First-principles data

We ran r²SCAN on GaB4P4Sb [I-4] and found that its electron effective mass m* is 0.31 m0.